Computed values

| compound | space group | case | theory | specific surface energy [J/m²] |
|---|---|---|---|---|
| tetragonal KSr2Ti2TaN6 | P4/nmm | (001)-oriented surface | DFT-r2SCAN | 0.22 |